[PBE0-D3(BJ)] gaseous TiCp2(NEtMe)2: permanent dipole moment = 0.24 D, orbital energy of the HOMO = -5.12 eV, calculated ε_LUMO − ε_HOMO = 4.04 eV, vibrational zero-point energy = 1030.2 kJ mol⁻¹, absolute entropy at 298 K (standard state) = 594 J/(mol K), harmonic vibrational frequency of the most intense IR band = 823 cm^-1
[one-shot HSE06 on r²SCAN+rVV10 orbitals and geometries] a free-standing (111) film of 5 cation layers cut from polar orthorhombic (Pca21) ZrO2, polar axis c, with 1 × (O²⁻ added on the positive face and O²⁻ taken off on the negative face) per 46 Å² cell (remark: not checked against measurements): relative energy of the parent bulk polymorph, referenced to bulk monoclinic P21/c = 62.4 meV per cation, change in ionization potential relative to the bare film (from the bulk VBM, averaged over both surfaces) = -1.23 eV
[a collision-limit estimate on ωB97M(2)//PBE0-D3(BJ)] gas-phase reaction Si(NH2)3(NMe2) → Si(NH2)2(NMe2) + NH2 (remark: not checked against measurements): log₁₀ of the upper-bound high-pressure-limit rate coefficient in s⁻¹ at 200 °C = -32.9, log₁₀ of the upper-bound high-pressure-limit rate coefficient in s⁻¹ at 300 °C = -23.8, log₁₀ of the upper-bound high-pressure-limit rate coefficient in s⁻¹ at 400 °C = -17.4
[RPBE//rev-vdW-DF2] reaction Ti(CH2)* → Ti* + CH2* on Si-terminated TiSi(210) (axes b < c < a) (remark: this method puts whole depositions too far uphill): reaction energy with each species adsorbed separately = 0.32 eV
[PBEsol on rescaled r²SCAN geometries (VASP)] InP [F-43m, cubic], Sb substituting for In at the (111) coherent twin boundary, rotation-type twin, total supercell charge 0 (remark: not checked against measurements): E_seg at the site nearest the fault plane, negative for binding = -0.028 eV, segregation energy at the lowest-energy site near the fault (negative = bound) = -0.076 eV
[r²SCAN+rVV10//rev-vdW-DF2] bond-breaking step Al(N(CH3)2)F2_ads → Al(N(CH3)2)F_ads + F_ads on the Al/Rh-terminated RhAl(110) slab (remark: the same calculation in rev-vdW-DF2 missed its lab check): E_TS − E_IS, with the adsorbed reactant as initial state = 0.85 eV, E_a,app (from the gas-phase reactant) = -1.85 eV
[optB88-vdW//r²SCAN+rVV10] amorphous WO3, OH coverage 4.1 nm⁻² (native WOx model), reaction Hf(NMe2)4 → HfC8H24N4(H2)* (in which the surface's O-H bond parts, with what it took from the surface in brackets; Hf(NMe2)4 = tetrakis(dimethylamido)hafnium) at a full inhibitor layer of (dimethylamino)trimethylsilane (bound by SiMe3(NMe2) + H* → SiC3H9* + C2H7N; 2.7 per nm²), less one molecule per cell,, surface cell area 1.46 nm² (remark: not checked against measurements; an unconfirmed saddle; one patch of a glass that a learned potential made): ΔE_TS (vs. separated reactants) = -0.03 eV, energy barrier with respect to the adsorbed state = 1.00 eV
[DFT (r2SCAN)] amorphous 2:1:2 indium-gallium-zinc oxide, O atom (bonded to 2 In and 2 Zn; 3.28 Å from the defect) at an O vacancy holding one H (charge -1; as H on metal; the missing O was bonded to 2 In and 2 Zn; nearest metals Zn at 2.0 Å, In at 2.1 Å, In at 2.3 Å, Zn at 2.4 Å and Ga at 2.7 Å) (remark: not checked against measurements; a learned potential made the glass; it may ionize in a larger cell; metals trap two of the electrons, and in HSE06 such forms are almost never as stable as charge +1; without the cell's charged background, about 0.2 eV higher per unit of positive charge; with the core hole its sign may differ): initial-state O 1s core-level shift (CLS) from the mean O binding energy in the defect-free film = 0.10 eV, initial-state O 1s core-level binding energy shift relative to the same atom in the defect-free structure = -0.06 eV
[r²SCAN on r²SCAN+rVV10 geometries] p(2×2) asymmetric-dimer reconstruction of clean Si(100), O atom (in Cl2OW; bonded to W, and to Si of the surface) of reacted WOCl4 (split into Cl2OW (on Si) and 2 × Cl (on Si)), coverage 0.85 × 10¹⁴ cm⁻² (remark: other products may be lower; less sure, as electrons probably drifted into a level that the hole pulls down): final-state partial charge on O from Bader analysis, including the charge of the core hole = -0.81 e, screening electrons gained by the adsorbate with the core hole (Bader count, which overstates charge transfer) = 0.45
[r²SCAN+rVV10 with PBEsol's Born charges and ε∞] oxygen-deficient Mg-doped rutile TiO2 (1 Ti-site Mg and 1 O vacancy in 8 f.u.), coherent (110) epitaxy on RuO2, most stable of the configurations tested, P1, ideal rutile setting with a ≤ b, single-domain state at 0 K, strain held fixed (remark: this method missed its lab check; for one orientation of the dopants; the cell is polar, so this may be a frozen ferroelectric's response; undoped rutile TiO2 comes out much too soft): smallest principal component of the static permittivity tensor = 66.9, intermediate principal component of the diagonalized static dielectric tensor = 93.4, largest principal zero-frequency dielectric constant = 218
[DFT (r2SCAN)] N impurity at the fcc Ir Σ9 (221)[1-10] symmetric tilt GB, solute coverage 1.13 atoms/nm² (remark: this method missed its lab check): segregation energy at the most stable site, relative to the most stable site in bulk Ir (negative = bound) = -1.14 eV
[ωB97M-V//r²SCAN+rVV10] methylated amorphous SiO2 with 2.8 × 10¹⁴ Si-CH3/cm² and 1.4 × 10¹⁴ OH/cm² (SiOCH model), reaction HCOOH → O2CH* + H* (by O-H scission, opening one of the surface's Si-O bonds), surface cell area 1.45 nm² (remark: r2SCAN+rVV10 missed its lab check on barriers; one patch of a glass that a learned potential made; the slab may have a lower form): energy barrier with respect to the adsorbed state = 1.69 eV, ΔE_TS (vs. separated reactants) = 0.92 eV
[PBEsol on r²SCAN+rVV10 geometries] O vacancy at the 180° domain wall on (010) in polar orthorhombic (Pca2₁) Hf0.5Zr0.5O2, with the tetragonal pattern kept and the polar layers in register, cations ordered in planes that alternate along c, at +1% biaxial strain across the polar axis, charge 0, defect at (0.25, 0.75, 0.25) of the non-polar parent's cell, 3-fold O site, one defect per 53 Å² of wall (remark: not checked against measurements): defect-to-DW binding energy (positive means attraction) = 0.068 eV, abs(ΔE) between the two domains = 0.014 eV
[PBE0-D3(BJ)//ωB97X-D3(BJ)] gaseous SiBr2I2, name: dibromodiiodosilane: first vertical ionization energy = 9.32 eV
[ωB97M-V/SMD//B3LYP-D4] the aqueous cleavage of the Sn-O bond of Sn(OH)3-OSn(OH)3 (a cluster model of SnO2) by H2PO4⁻, 3 further explicit waters, etchant at 1 mol/L, a path on which the metal first binds the new group (remark: this method missed its lab check; the metal has fewer neighbors than in many solids, so may react far more easily than its film; the metal may hold too few waters; ωB97M-V's barriers on metals are below measured ones; forms with a further bridge, which can be much lower, were left out): gas-phase electronic contribution to ΔG‡ at 25 °C = 50.1 kJ mol⁻¹, implicit-solvent correction to the activation free energy at 25 °C = -17.3 kJ mol⁻¹, zero-point correction to the Gibbs free energy barrier at 25 °C = 3.2 kJ mol⁻¹, thermal enthalpy component of the free energy barrier at 25 °C = -4.6 kJ mol⁻¹, −TΔS‡ at 25 °C = 9.1 kJ mol⁻¹
[transition-state theory on r²SCAN+rVV10] clean (110) facet of W, reaction SiMe(NMe2)3 → SiMe(NMe2)2* + NMe2* (SiMe(NMe2)3 = tris(dimethylamino)(methyl)silane), A = 1.13 nm², P = 10 Pa (remark: this method missed its lab check on sticking probabilities): log10 of the site-normalized net reaction rate in s⁻¹ at 150 °C, with competing channels neglected = 4.3, log10 of the site-normalized net reaction rate in s⁻¹ at 250 °C, with competing channels neglected = 4.2, log10 of the site-normalized net reaction rate in s⁻¹ at 350 °C, with competing channels neglected = 4.2, log10 of the site-normalized net reaction rate in s⁻¹ at 450 °C, with competing channels neglected = 4.2
[HSE06-D3(BJ)//r²SCAN+rVV10] m-HfO2(-111) surface with mixed hydroxylation, 2.3 bridging and 2.3 terminal OH per nm², reaction O-H* + SiH2(NEt2)2 → O-SiH2(NEt2)* + HNEt2 (first ligand exchange), 1.31 nm² supercell (remark: not checked against measurements; the by-product is still bonded; the reference surface relaxed to a lower form): E(adsorbed products) − E(separated reactants), before desorption = -1.50 eV, E_des of the gaseous product = 1.11 eV
[rev-vdW-DF2//r²SCAN+rVV10] ZnF2(110), reaction Zn(CO)* + CO(g) → Zn(CO)2* at a top Zn atom (originally bonded to 5 F), 1.65 nm² cell (remark: not checked against measurements; a state may be metastable): reaction energy of ligand uptake = 0.75 eV
[ωB97M-V//ωB97X-D3(BJ)] O⁻ + SF⁺ ion-pair channel of gas-phase SOF under electron impact (remark: not checked against measurements): reaction threshold energy from thermochemistry at 0 K = 14.05 eV
[r²SCAN+rVV10] N_int inside the layer in free-standing WSi2N4 monolayer (remark: the same atoms are lower as another defect; not checked against measurements): uncharged-defect formation energy (μ from N2 gas) = 6.09 eV
[ωB97M-V//ωB97X-D3(BJ)] bond cleavage in isolated Ge(OH)3⁻ giving Ge(OH)2 + OH⁻ (remark: not checked against measurements): E_diss at 0 K = 2.83 eV
[optB88-vdW//rev-vdW-DF2] splitting of chemisorbed AlH2Cl into adsorbed AlHCl and a hydrogen adatom on Al-terminated Al3Ta(110) (remark: this method puts whole depositions too far uphill): reaction energy with each species adsorbed separately = 0.72 eV
[rev-vdW-DF2] MoCl5 adsorbed on Mo(110) precovered with 23.2 B per nm², 1.12 nm² cell: Bader net charge Q_ads = -0.45 e, ΔΦ_ads = -0.06 eV, harmonic ν_max of the adsorbate = 424 cm^-1
[transition-state theory with Eckart tunneling on ωB97M-V//ωB97X-D3(BJ)] ligand redistribution HfCl4(g) + SiH2Cl2(g) → HfHCl3(g) + SiHCl3(g) (remark: not checked against measurements; a lower saddle may exist): log10 k_HPL at 100 °C (k in cm³/molecule/s) = -30.1, log10 k_HPL at 200 °C (k in cm³/molecule/s) = -26.9, log10 k_HPL at 300 °C (k in cm³/molecule/s) = -24.8, log10 k_HPL at 400 °C (k in cm³/molecule/s) = -23.4